Calculated properties

A-type La2O3, antimony replacing lanthanum, charge +1, spin 1/2, about C3v symmetry, nucleus: La with 7 O at 2.34 to 2.66 Å, 3.65 Å from the atom with the most spin, mean of 3 alike by DFT-HSE06 (remark: this charge is never the stable one) → net spin on the atom (in its Voronoi cell) 0.002 electrons
4H-CSi in P63mc, No. 186, rhenium replacing silicon, 4H polytype, charge 0, spin 1/2, on the hexagonal site of Si, about Cs symmetry, nucleus: Si with 4 C at 1.88 to 1.89 Å, 3.14 Å from the atom with the most spin, mean of 2 alike by r²SCAN on HSE06 geometries (remark: a mean over unlike nuclei or directions) → net spin on the atom (in its Voronoi cell) 0.007 electrons
monoclinic HfO2 in P21/c, No. 14, titanium-nitrogen pair (Ti_{Hf}–N_{O}), charge +2, spin 1/2, on the O site with 3 Hf at a mean 2.08 Å, about C1 symmetry, nucleus: Hf with 7 O at 2.02 to 2.25 Å, 3.04 Å from the atom with the most spin by DFT-HSE06 → net spin on the atom (in its Voronoi cell) 0.011 electrons, net s spin on the atom (in its PAW sphere) 0.001 electrons, net p spin on the atom (in its PAW sphere) 0.001 electrons, net d spin on the atom (in its PAW sphere) 0.008 electrons
zinc-blende GaP, zinc-zinc pair (Zn_{Ga}–Zn_{Ga}), charge -1, spin 1/2, about C2v symmetry, nucleus: P with 4 Ga at 2.35 to 2.37 Å, 3.84 Å from the atom with the most spin, mean of 4 alike by r²SCAN on HSE06 geometries (remark: probably depends on the cell's size) → net spin on the atom (in its Voronoi cell) 0.018 electrons
w-AlN, zirconium-hafnium pair (Zr_{Al}–Hf_{Al}), charge -1, spin 1/2, about Cs symmetry, nucleus: Zr with 5 N at 2.11 to 2.67 Å, part of the defect and with the most spin by DFT-HSE06 → net spin on the atom (in its Voronoi cell) 0.304 electrons, net s spin on the atom (in its PAW sphere) 0.017 electrons, net p spin on the atom (in its PAW sphere) 0.002 electrons, net d spin on the atom (in its PAW sphere) 0.166 electrons, net f spin on the atom (in its PAW sphere) 0.001 electrons
diamond cubic Si in Fd-3m, S on Si's site next to Zn on Si's site, charge +1, spin 1/2, about Cs symmetry, nucleus: Si with 4 Si at 2.36 to 2.37 Å, 3.83 Å from the atom with the most spin, mean of 2 alike by r²SCAN on HSE06 geometries (remark: probably depends on the cell's size) → net spin on the atom (in its Voronoi cell) 0.026 electrons
cubic diamond (C), tin-beryllium pair (Sn_{C}–Be_{C}), charge +1, spin 1/2, about Cs symmetry, nucleus: Sn with 6 C at 1.97 to 2.28 Å and 1 Be at 2.08 Å, part of the defect, 2.0 Å from the atom with the most spin by DD-PBE0 on HSE06 geometries → net spin on the atom (in its Voronoi cell) 0.022 electrons
monoclinic ZrO2 in P21/c, Co on Zr's site, charge +2, spin 5/2, about C1 symmetry, nucleus: Zr with 7 O at 2.02 to 2.28 Å, 3.93 Å from the atom with the most spin by PBEsol on HSE06 geometries (remark: a lower, rearranged state exists; the ground state is unsure; another electronic state than HSE06's) → net spin on the atom (in its Voronoi cell) -0.016 electrons
HfSiO4 in I41/amd, B on Si's site next to Si on Hf's site, charge -2, spin 1/2, about Cs symmetry, nucleus: Si with 3 O at 1.75 to 1.80 Å, part of the defect and with the most spin by DFT-HSE06 → net spin on the atom (in its Voronoi cell) 0.606 electrons, net s spin on the atom (in its PAW sphere) 0.263 electrons, net p spin on the atom (in its PAW sphere) 0.148 electrons, net d spin on the atom (in its PAW sphere) 0.002 electrons
beta-Ga2O3 in C2/m, Li on Ga's site next to Ti on Ga's site, charge +2, spin 3/2, on the Ga site with 4 O at a mean 1.84 Å and the Ga site with 6 O at a mean 2.00 Å, about Cs symmetry, nucleus: Ga with 6 O at 1.93 to 2.06 Å, 4.4 Å from the atom with the most spin, mean of 2 alike by DD-PBE0 on HSE06 geometries (remark: the ground state is unsure) → net spin on the atom (in its Voronoi cell) -0.006 electrons
wurtzite OZn in P63mc, No. 186, vacancy-silver pair (V_{O}–Ag_{Zn}), charge 0, spin 1/2, about Cs symmetry, nucleus: Ag with 3 O at 2.33 to 2.34 Å, part of the defect and with the most spin by r²SCAN on HSE06 geometries (remark: this charge is never the stable one) → net spin on the atom (in its Voronoi cell) 0.172 electrons
alpha-quartz SiO2 in P3221, Hg on Si's site, charge -1, spin 1/2, about C2 symmetry, nucleus: Si with 4 O at 1.60 to 1.62 Å, 6.23 Å from the atom with the most spin, mean of 2 alike by DD-PBE0 on HSE06 geometries → net spin on the atom (in its Voronoi cell) 0.001 electrons